According to transition-state theory on optB88-vdW//r2SCAN+rVV10, the reaction MoCl5 → MoCl4* + Cl* at a full inhibitor layer of trimethoxy(phenyl)silane (bound by SiPh(OMe)3 → SiC9H13O3* + ½ H2; 1.3 per nm²), less one molecule per cell, on bare tungsten(110) (1.48 nm² cell, gas at 10 Pa) (remark: not checked against measurements; an unconfirmed saddle; with estimated vibrations) has an Arrhenius activation energy at 400 °C, relative to the adsorbed state of 0.18 eV, a decadic logarithm of the rate coefficient in s⁻¹ for reaction out of the adsorbed state at 400 °C of 11.9 and a log10(forward TOF / s⁻¹) at 400 °C, without the back reaction of 4.1.
At the transition-state theory on optB88-vdW//r2SCAN+rVV10 level, the reaction Ru(acac)2(CO)2 → C12H13O6Ru* + H* (by C-H scission; Ru(acac)2(CO)2 = bis(acetylacetonato)dicarbonylruthenium) on bare ruthenium(0001) (1.57 nm² cell, gas at 10 Pa) (remark: r2SCAN+rVV10 missed its lab check on sticking probabilities; the adsorbed molecule has a nearly broken bond; with estimated vibrations) shows an Arrhenius activation energy at 250 °C, relative to the adsorbed state of 0.72 eV and a decadic logarithm of the rate coefficient in s⁻¹ for reaction out of the adsorbed state at 250 °C of 5.0.
At the transition-state theory on optB88-vdW//r2SCAN+rVV10 level, the reaction OH* + benzotriazole → C6H4N3* + H2O on amorphous SiO2 with 4.1 OH/nm² (1.45 nm² cell, gas at 10 Pa) (remark: r2SCAN+rVV10 missed its lab check on sticking probabilities; one patch of a glass that a learned potential made; the slab has a lower form) shows an Arrhenius activation energy at 250 °C, relative to the adsorbed state of 1.33 eV, a decadic logarithm of the rate coefficient in s⁻¹ for reaction out of the adsorbed state at 250 °C of -0.1, a log10 k_r (reverse reaction, k_r in s⁻¹) at 250 °C of 8.6 and a log10 of the reaction probability at 250 °C of -3.9.
At the transition-state theory on rev-vdW-DF2//r2SCAN+rVV10 level, the reaction [C4H9S]* + W(CO)6 → [C4H9S]W(CO)5* + CO at a full inhibitor layer of butanethiol (bound by BuSH → C4H9S* + ½ H2; 5.6 per nm²) on bare TiN(100) (1.78 nm² cell, gas at 10 Pa) (remark: not checked against measurements; from a constrained structure, not a true saddle; its electronic state is in doubt; the reference layer relaxed to a lower form; with estimated vibrations) shows an Arrhenius activation energy at 250 °C, relative to the adsorbed state of 5.37 eV and a decadic logarithm of the rate coefficient in s⁻¹ for reaction out of the adsorbed state at 250 °C of -40.9.
At the transition-state theory on rev-vdW-DF2//r2SCAN+rVV10 level, the reaction Ru(EtCp)2 → C14H17Ru* + H* (by C-H scission, and then H2O leaves to the gas; Ru(EtCp)2 = bis(ethylcyclopentadienyl)ruthenium) at a full inhibitor layer of acetylacetone (enol) (bound by Hacac + OH* → C5H7O2* + H2O; 2.8 per nm²), less one molecule per cell, on Cu2O(100) with 5.6 bridging OH/nm² (model of native copper oxide) (1.43 nm² cell, gas at 10 Pa) (remark: not checked against measurements; with estimated vibrations) shows an Arrhenius activation energy at 250 °C, relative to the adsorbed state of 1.41 eV, a decadic logarithm of the rate coefficient in s⁻¹ for reaction out of the adsorbed state at 250 °C of -0.1, a log10 k_r (reverse reaction, k_r in s⁻¹) at 250 °C of 5.3 and a log10 of the reaction probability at 250 °C of -12.0.
According to transition-state theory on r2SCAN+rVV10, the reaction [C4H12NSi]* + Ru(tmm)(CO)3 → [C4H12NSi]Ru(tmm)(CO)2* + CO (Ru(tmm)(CO)3 = tricarbonyl(trimethylenemethane)ruthenium) at a full inhibitor layer of bis(dimethylamino)dimethylsilane (bound by SiMe2(NMe2)2 + H* → SiC4H12N* + C2H7N; 1.8 per nm²) on amorphous Al2O3 with 7.2 OH/nm² (1.11 nm² cell, gas at 10 Pa) (remark: not checked against measurements; an unconfirmed saddle; one patch of a glass that a learned potential made; the slab has a lower form; with estimated vibrations) has an Arrhenius activation energy at 250 °C, relative to the adsorbed state of 2.01 eV, a log10 of the first-order pre-exponential factor for reaction of the adsorbed species in s⁻¹ at 250 °C of 12.0, a decadic logarithm of the rate coefficient in s⁻¹ for reaction out of the adsorbed state at 250 °C of -7.4, a log10 k_r (reverse reaction, k_r in s⁻¹) at 250 °C of 6.1 and a log10 of the reaction probability at 250 °C of -20.8.
At the transition-state theory on optB88-vdW//r2SCAN+rVV10 level, the reaction AcOH → OAc* + H* (by O-H scission; AcOH = acetic acid) on bare Pt(111) (1.07 nm² cell, gas at 10 Pa) (remark: r2SCAN+rVV10 missed its lab check on sticking probabilities; its electronic state is in doubt) shows an Arrhenius activation energy at 250 °C, relative to the adsorbed state of 0.47 eV, a decadic logarithm of the rate coefficient in s⁻¹ for reaction out of the adsorbed state at 250 °C of 7.9, a log10 k_r (reverse reaction, k_r in s⁻¹) at 250 °C of 8.2 and a log10 of the reaction probability at 250 °C of -2.6.
At the transition-state theory on HSE06-D3(BJ)//r2SCAN+rVV10 level, the reaction [C4H12NSi]H* + MoO2Cl2 → [C4H12NSi]MoO2Cl* + HCl at a full inhibitor layer of bis(dimethylamino)dimethylsilane (bound by SiMe2(NMe2)2 + 2 H* → SiC4H13N* + C2H7N; 2.0 per nm²) on amorphous WO3 with 4.1 OH per nm² (a model of tungsten's native oxide) (1.46 nm² cell, gas at 10 Pa) (remark: not checked against measurements; from a constrained structure, not a true saddle; one patch of a glass that a learned potential made; other bonds change too; the reference layer relaxed to a lower form; with estimated vibrations) shows an Arrhenius activation energy at 400 °C, relative to the adsorbed state of 0.90 eV, a decadic logarithm of the rate coefficient in s⁻¹ for reaction out of the adsorbed state at 400 °C of 6.5 and a log10 of the reaction probability at 400 °C of -4.7.
At the transition-state theory on rev-vdW-DF2//r2SCAN+rVV10 level, the reaction C2H5O* + H2 → EtOH + H* at a full inhibitor layer of ethanol (bound by EtOH + OH* → C2H5O* + H2O; 4.1 per nm²) on amorphous TiO2 with 4.1 OH/nm² (1.46 nm² cell, gas at 10 Pa) (remark: r2SCAN+rVV10 missed its lab check on layers' densities and losses; one patch of a glass that a learned potential made) shows an Arrhenius activation energy at 250 °C, relative to the adsorbed state of 1.39 eV, a decadic logarithm of the rate coefficient in s⁻¹ for reaction out of the adsorbed state at 250 °C of -3.4, a log10 k_r (reverse reaction, k_r in s⁻¹) at 250 °C of 12.3 and a log10 of the reaction probability at 250 °C of -16.2.
According to transition-state theory on optB88-vdW//r2SCAN+rVV10, the reaction O-H* + InMe3 → O-InMe2* + CH4 (InMe3 = trimethylindium) on amorphous HfO2 with 6.7 OH per nm² (1.19 nm² cell, gas at 10 Pa) (remark: r2SCAN+rVV10 missed its lab check on sticking probabilities; one patch of a glass that a learned potential made) has an Arrhenius activation energy at 250 °C, relative to the adsorbed state of 0.32 eV, a decadic logarithm of the rate coefficient in s⁻¹ for reaction out of the adsorbed state at 250 °C of 9.5, a log10 k_r (reverse reaction, k_r in s⁻¹) at 250 °C of 0.0 and a log10 of the reaction probability at 250 °C of 0.0.
According to transition-state theory on optB88-vdW//r2SCAN+rVV10, the reaction N-H* + HfCl4 → N-HfCl3* + HCl at a full inhibitor layer of 2,2,6,6-tetramethyl-3,5-heptanedione (enol) (bound by Hthd + NH2* → C11H19O2* + NH3; 1.7 per nm²) on amorphous Si3N4 with 4.3 NH2 and 4.3 NH per 100 Å² of surface (1.16 nm² cell, gas at 10 Pa) (remark: not checked against measurements; a higher saddle may lie on the way; its edge-sharing tetrahedra may be unusually reactive; one patch of a glass that a learned potential made; the slab has a lower form; with estimated vibrations) has an Arrhenius activation energy at 250 °C, relative to the adsorbed state of 2.71 eV, a decadic logarithm of the rate coefficient in s⁻¹ for reaction out of the adsorbed state at 250 °C of -15.3 and a log10 of the reaction probability at 250 °C of -27.5.
According to transition-state theory on optB88-vdW//r2SCAN+rVV10, the reaction GeH4 → GeH3* + H* on clean silicon (100) surface with p(2×2) ordering of buckled dimers (1.18 nm² cell, gas at 10 Pa) (remark: r2SCAN+rVV10 missed its lab check on sticking probabilities; a lower path may exist) has an Arrhenius activation energy at 250 °C, relative to the adsorbed state of 0.37 eV, a decadic logarithm of the rate coefficient in s⁻¹ for reaction out of the adsorbed state at 250 °C of 8.8, a log10 k_r (reverse reaction, k_r in s⁻¹) at 250 °C of -7.6 and a log10 of the reaction probability at 250 °C of -2.3.
According to transition-state theory on r2SCAN+rVV10, the reaction Zr(NMe2)4 → C8H23N4Zr* + H* (by C-H scission; Zr(NMe2)4 = tetrakis(dimethylamido)zirconium) on bare cobalt(0001) (0.84 nm² cell, gas at 10 Pa) (remark: this method missed its lab check on sticking probabilities; crowded by its periodic images; with estimated vibrations) has an Arrhenius activation energy at 250 °C, relative to the adsorbed state of 0.51 eV, a log10 of the first-order pre-exponential factor for reaction of the adsorbed species in s⁻¹ at 250 °C of 13.2, a decadic logarithm of the rate coefficient in s⁻¹ for reaction out of the adsorbed state at 250 °C of 8.3, a log10 k_r (reverse reaction, k_r in s⁻¹) at 250 °C of 4.7 and a log10 of the reaction probability at 250 °C of 0.0.
At the transition-state theory on r2SCAN+rVV10 level, the reaction Hthd → thd* + H* (by O-H scission; Hthd = 2,2,6,6-tetramethyl-3,5-heptanedione (enol)) on bare copper(111) (1.48 nm² cell, gas at 10 Pa) (remark: this method missed its lab check on sticking probabilities) shows an Arrhenius activation energy at 250 °C, relative to the adsorbed state of 0.88 eV, a log10 of the first-order pre-exponential factor for reaction of the adsorbed species in s⁻¹ at 250 °C of 13.2, a decadic logarithm of the rate coefficient in s⁻¹ for reaction out of the adsorbed state at 250 °C of 4.7, a log10 k_r (reverse reaction, k_r in s⁻¹) at 250 °C of 1.2 and a log10 of the reaction probability at 250 °C of -3.3.
According to transition-state theory on HSE06-D3(BJ)//r2SCAN+rVV10, the reaction O-H* + RuO4 → O-RuO3(OH)* on amorphous Ta2O5 with 4.7 OH/nm² (1.27 nm² cell, gas at 10 Pa) (remark: r2SCAN+rVV10 missed its lab check on sticking probabilities; a lower path may exist; one patch of a glass that a learned potential made; the slab has a lower form) has an Arrhenius activation energy at 250 °C, relative to the adsorbed state of 1.81 eV, a decadic logarithm of the rate coefficient in s⁻¹ for reaction out of the adsorbed state at 250 °C of -6.4, a log10 k_r (reverse reaction, k_r in s⁻¹) at 250 °C of 9.5 and a log10(forward TOF / s⁻¹) at 250 °C, without the back reaction of -10.8.
According to transition-state theory on r2SCAN+rVV10, the reaction Ru(tmm)(CO)3 → C7H5O3Ru* + H* (by C-H scission; Ru(tmm)(CO)3 = tricarbonyl(trimethylenemethane)ruthenium) at a full inhibitor layer of pyridine (bound by pyridine → C5H4N* + ½ H2; 4.6 per nm²), less one molecule per cell, on bare molybdenum(110) (1.54 nm² cell, gas at 10 Pa) (remark: not checked against measurements; the inhibitors move aside, over an unknown barrier; with estimated vibrations) has an Arrhenius activation energy at 250 °C, relative to the adsorbed state of 0.92 eV, a log10 of the first-order pre-exponential factor for reaction of the adsorbed species in s⁻¹ at 250 °C of 10.6, a decadic logarithm of the rate coefficient in s⁻¹ for reaction out of the adsorbed state at 250 °C of 1.8, a log10 k_r (reverse reaction, k_r in s⁻¹) at 250 °C of 0.9 and a log10 of the reaction probability at 250 °C of -11.2.